Simulation summary

formula	symmetry	theory	result
Au1 Cu2 Zn5	Fmmm, orthorhombic	r2SCAN meta-GGA	average volume of copper atoms by Bader partitioning 12.9 Å^3; average volume of gold atoms by Bader partitioning 20.3 Å^3; average volume of zinc atoms by Bader partitioning 12.6 Å^3
Cl6 In2 Tl1 Y1	P2_1/c, monoclinic	r2SCAN+rVV10	average volume of thallium atoms by Bader partitioning 32.0 Å^3; average volume of yttrium atoms by Bader partitioning 13.8 Å^3; average volume of indium atoms by Bader partitioning 30.0 Å^3; average volume of chlorine atoms by Bader partitioning 32.3 Å^3
RbYbS2	R-3m	r2SCAN+rVV10	average volume of rubidium atoms by Bader partitioning 26.9 Å^3; average volume of ytterbium atoms by Bader partitioning 14.6 Å^3; average volume of sulfur atoms by Bader partitioning 31.8 Å^3
Mo2 S4 Te2 W1	P3m1, trigonal	r2SCAN+rVV10	average volume of tungsten atoms by Bader partitioning 13.3 Å^3; average volume of molybdenum atoms by Bader partitioning 14.0 Å^3; average volume of tellurium atoms by Bader partitioning 28.3 Å^3; average volume of sulfur atoms by Bader partitioning 22.7 Å^3
CuAu3GaAl	P21/m	r2SCAN meta-GGA	average volume of copper atoms by Bader partitioning 12.6 Å^3; average volume of gold atoms by Bader partitioning 21.5 Å^3; average volume of gallium atoms by Bader partitioning 13.4 Å^3; average volume of aluminum atoms by Bader partitioning 6.2 Å^3
Li2 N4 P1 V1	I-4, tetragonal	r2SCAN meta-GGA	average volume of lithium atoms by Bader partitioning 3.3 Å^3; average volume of vanadium atoms by Bader partitioning 7.8 Å^3; average volume of phosphorus atoms by Bader partitioning 3.6 Å^3; average volume of nitrogen atoms by Bader partitioning 16.3 Å^3
Ca2 Na2 S6 U1	C2/m, monoclinic	r2SCAN+rVV10	average volume of sodium atoms by Bader partitioning 9.4 Å^3; average volume of calcium atoms by Bader partitioning 13.2 Å^3; average volume of uranium atoms by Bader partitioning 17.2 Å^3; average volume of sulfur atoms by Bader partitioning 33.7 Å^3
Ce1 Cu1 La1 S4	P2_1/m, monoclinic	r2SCAN meta-GGA	average volume of lanthanum atoms by Bader partitioning 20.5 Å^3; average volume of cerium atoms by Bader partitioning 19.4 Å^3; average volume of copper atoms by Bader partitioning 12.1 Å^3; average volume of sulfur atoms by Bader partitioning 24.9 Å^3
Mg3Ga8Al3	Immm	r2SCAN meta-GGA	average volume of magnesium atoms by Bader partitioning 7.3 Å^3; average volume of gallium atoms by Bader partitioning 23.2 Å^3; average volume of aluminum atoms by Bader partitioning 15.1 Å^3
Hf3 In3 Ti2	P6_3/mcm, hexagonal	r2SCAN meta-GGA	average volume of hafnium atoms by Bader partitioning 19.3 Å^3; average volume of titanium atoms by Bader partitioning 13.0 Å^3; average volume of indium atoms by Bader partitioning 27.3 Å^3
As1 Se4 Te1	C2/m, monoclinic	r2SCAN+rVV10	average volume of arsenic atoms by Bader partitioning 16.6 Å^3; average volume of tellurium atoms by Bader partitioning 21.2 Å^3; average volume of selenium atoms by Bader partitioning 28.1 Å^3
cubic CoSe2	Pa-3	r2SCAN meta-GGA	average volume of cobalt atoms by Bader partitioning 11.1 Å^3; average volume of selenium atoms by Bader partitioning 20.0 Å^3
Gd1 Pt1 Si1	I4_1md, tetragonal	r2SCAN meta-GGA	average volume of gadolinium atoms by Bader partitioning 17.2 Å^3; average volume of platinum atoms by Bader partitioning 27.5 Å^3; average volume of silicon atoms by Bader partitioning 16.5 Å^3
Bi2 O2 Te1	I4/mmm, tetragonal	r2SCAN meta-GGA	average volume of bismuth atoms by Bader partitioning 19.8 Å^3; average volume of oxygen atoms by Bader partitioning 12.8 Å^3; average volume of tellurium atoms by Bader partitioning 36.7 Å^3
Cu1 O8 P2 Ti1	P1, triclinic	r2SCAN+U	average volume of copper atoms by Bader partitioning 10.0 Å^3; average volume of titanium atoms by Bader partitioning 6.8 Å^3; average volume of phosphorus atoms by Bader partitioning 2.8 Å^3; average volume of oxygen atoms by Bader partitioning 15.0 Å^3
Ca1 N2 Sr3	C2/m, monoclinic	r2SCAN+rVV10	average volume of strontium atoms by Bader partitioning 32.0 Å^3; average volume of calcium atoms by Bader partitioning 26.7 Å^3; average volume of nitrogen atoms by Bader partitioning 22.5 Å^3
Mn(SO4)2·2H2O	P-1, triclinic	r2SCAN+U+rVV10	average volume of manganese atoms by Bader partitioning 6.7 Å^3; average volume of hydrogen atoms by Bader partitioning 1.4 Å^3; average volume of sulfur atoms by Bader partitioning 3.5 Å^3; average volume of oxygen atoms by Bader partitioning 14.6 Å^3
Mo6 Sn1 Te6	C2/m, monoclinic	r2SCAN+rVV10	average volume of tin atoms by Bader partitioning 25.9 Å^3; average volume of molybdenum atoms by Bader partitioning 15.3 Å^3; average volume of tellurium atoms by Bader partitioning 37.3 Å^3
CaCuAl6	P4/mmm	r2SCAN meta-GGA	average volume of calcium atoms by Bader partitioning 14.6 Å^3; average volume of copper atoms by Bader partitioning 27.6 Å^3; average volume of aluminum atoms by Bader partitioning 17.9 Å^3
C13H20ClGaN2O2	P-1	r2SCAN+rVV10	average volume of nitrogen atoms by Bader partitioning 12.7 Å^3; average volume of hydrogen atoms by Bader partitioning 6.5 Å^3; average volume of gallium atoms by Bader partitioning 8.5 Å^3; average volume of carbon atoms by Bader partitioning 9.1 Å^3; average volume of oxygen atoms by Bader partitioning 14.8 Å^3; average volume of chlorine atoms by Bader partitioning 31.9 Å^3
Au5 Ga1 Zn4	P4/mmm, tetragonal	r2SCAN meta-GGA	average volume of gold atoms by Bader partitioning 20.1 Å^3; average volume of zinc atoms by Bader partitioning 11.3 Å^3; average volume of gallium atoms by Bader partitioning 13.7 Å^3
La2 Mn2 O7	Fd-3m, cubic	r2SCAN+U	average volume of lanthanum atoms by Bader partitioning 17.1 Å^3; average volume of manganese atoms by Bader partitioning 7.2 Å^3; average volume of oxygen atoms by Bader partitioning 12.5 Å^3
Ba8 F1 Rh2	C2/m, monoclinic	r2SCAN+rVV10	average volume of barium atoms by Bader partitioning 49.2 Å^3; average volume of rhodium atoms by Bader partitioning 41.8 Å^3; average volume of fluorine atoms by Bader partitioning 17.8 Å^3
NbMnAu2	P4/mmm	r2SCAN meta-GGA	average volume of niobium atoms by Bader partitioning 14.7 Å^3; average volume of manganese atoms by Bader partitioning 11.7 Å^3; average volume of gold atoms by Bader partitioning 20.4 Å^3